Computed values

Q: What does r2SCAN meta-GGA give for a sheet of AgSbBr4?
A: The conduction band minimum below the vacuum level is 4.60 eV.

Q: What does r²SCAN+rVV10 give for an isolated sheet of SnAsSe?
A: The calculated E_g (direct) is 2.058 eV.

Q: What does WC give for Nb2TiVO8 [C2/m, no. 12]?
A: The magnetic moment is 0.21 μB/atom.

Task: estimate the GFN1-xTB (tight binding) result for In2AsP [P-4m2, no. 115] ((001) plane strained biaxially by +1.2%).
Answer: volume per atom 27.5 Å³/atom

Q: What does revTPSS give for AlBiFe2O6 [R3]?
A: The largest on-site spin moment is 3.800 Bohr magnetons.

Q: What does GGA-PBEsol give for La3Al3N2O6 [Cm] (-2.4% uniaxial strain along [001])?
A: The effective mass of electrons is 0.47 m_0.

Q: What does GGA-PBE give for V2O5 [I4/mmm] (at 1.5 GPa)?
A: The electronic DOS in a window of about ±0.2 eV centered on the Fermi energy is 0.307 states/eV per atom.

Task: estimate the DFT-LDA result for Mg2TiGeO6 [R3, no. 146] (uniaxial strain ε = -0.5% along [0001]).
Answer: calculated VBM–CBM gap 3.29 eV

Task: estimate the GGA-PBE result for MnRhCd2 [Fm-3m, no. 225] (under 6 GPa pressure).
Answer: electronic DOS in a window of about ±0.2 eV centered on the Fermi energy 0.592 states/eV per atom, mean carrier speed at the Fermi energy 4.635 10⁵ m/s, electron spin polarization in an energy window around E_F -29.46 % and largest on-site spin moment 3.631 Bohr magnetons

Task: estimate the r2SCAN meta-GGA result for Ga3P2As [Cc, no. 9].
Answer: calculated VBM–CBM gap 1.83 eV

Task: estimate the GGA-PBEsol result for Zn2SnSiO6 [R3, no. 146].
Answer: crystal density 6.090 g/cm3, nearest-neighbor distance averaged over all atoms 1.876 Å, cell parameter a 5.078 Å, unit-cell parameter c 13.69 Å and average of the 6 shortest interatomic distances from the Sn site 2.068 Å

Task: estimate the GGA-PBEsol result for HfZrS4 [I-4m2, no. 119].
Answer: crystal density 4.843 g/cm3, nearest-neighbor distance averaged over all atoms 2.508 Å, cell parameter a 5.021 Å, unit-cell parameter c 10.83 Å and average of the 3 shortest interatomic distances from the S site 2.517 Å